First-principles data

| formula | symmetry | system | functional | remark | result |
|---|---|---|---|---|---|
| tin molybdenum selenide SnMoSe4 | Cm | P = 8 GPa | rev-vdW-DF2 | - | reflectivity R(λ = 589 nm) 50.22 %; real refractive index (589 nm) 3.000; optical extinction coefficient at a wavelength of 589 nm 2.847; real refractive index (193 nm) 1.336; optical extinction coefficient at a wavelength of 193 nm 2.329 |
| Ca3RhO6 | Fm-3m | - | r²SCAN | - | reflectivity R(λ = 589 nm) 12.06 %; real refractive index (589 nm) 1.123; optical extinction coefficient at a wavelength of 589 nm 0.775; real refractive index (193 nm) 2.126; optical extinction coefficient at a wavelength of 193 nm 1.058 |
| MgHg5SeTe5 | P3m1 | -2.25% [1-100] uniaxial strain, lateral dimensions fixed | PBEsol | doubtful: the k-mesh, or the interpolation on it, may be too coarse | reflectivity R(λ = 589 nm) 37.27 %; real refractive index (589 nm) 3.294; optical extinction coefficient at a wavelength of 589 nm 1.602 |
| niobium carbide Nb3C | Cmcm | - | PBEsol | - | reflectivity R(λ = 589 nm) 55.12 %; real refractive index (589 nm) 3.637; optical extinction coefficient at a wavelength of 589 nm 3.304; real refractive index (193 nm) 1.698; optical extinction coefficient at a wavelength of 193 nm 2.758 |
| Hf-Pd-Ni-Al compound HfPdNiAl | P6_3mc | - | optPBE-vdW | - | reflectivity R(λ = 589 nm) 43.15 %; real refractive index (589 nm) 3.413; optical extinction coefficient at a wavelength of 589 nm 2.131; real refractive index (193 nm) 1.545; optical extinction coefficient at a wavelength of 193 nm 2.090 |
| nickel antimonide Ni3Sb4 | C2/m | P = 7.5 GPa | r²SCAN | - | reflectivity R(λ = 589 nm) 59.39 %; real refractive index (589 nm) 2.595; optical extinction coefficient at a wavelength of 589 nm 3.555; real refractive index (193 nm) 1.174; optical extinction coefficient at a wavelength of 193 nm 2.554 |
| barium cobalt hydride BaCo2H6 | P6/mmm | - | r²SCAN | - | reflectivity R(λ = 589 nm) 24.32 %; real refractive index (589 nm) 1.300; optical extinction coefficient at a wavelength of 589 nm 1.258; real refractive index (193 nm) 1.963; optical extinction coefficient at a wavelength of 193 nm 1.035 |
| HfZrSi2O8 | P-42m | lattice fixed to that of HfZrTi2O8 | HSE06 | - | reflectivity R(λ = 589 nm) 12.61 %; real refractive index (589 nm) 2.102; optical extinction coefficient at a wavelength of 589 nm 0.000; real refractive index (193 nm) 2.443; optical extinction coefficient at a wavelength of 193 nm 0.219 |
| palladium platinum silver oxide PdPt2AgO6 | Cmmm | +1.6% (001) biaxial strain | r²SCAN | - | reflectivity R(λ = 589 nm) 37.33 %; real refractive index (589 nm) 3.527; optical extinction coefficient at a wavelength of 589 nm 1.421; real refractive index (193 nm) 1.592; optical extinction coefficient at a wavelength of 193 nm 1.486 |
| In2GaP2As | Immm | P = 10 GPa | PBEsol | - | reflectivity R(λ = 589 nm) 53.98 %; real refractive index (589 nm) 5.234; real refractive index (193 nm) 1.140; optical extinction coefficient at a wavelength of 193 nm 2.447 |
| tetragonal SrSnO3 | I4/mcm | -3.6% uniaxial strain parallel to [110] | HSE06+BSE | - | reflectivity R(λ = 589 nm) 11.51 %; real refractive index (589 nm) 2.027 |
| MgVGaO4 | Imma | - | r²SCAN | - | reflectivity R(λ = 589 nm) 10.73 %; real refractive index (589 nm) 1.973; optical extinction coefficient at a wavelength of 589 nm 0.046; real refractive index (193 nm) 2.383; optical extinction coefficient at a wavelength of 193 nm 0.983 |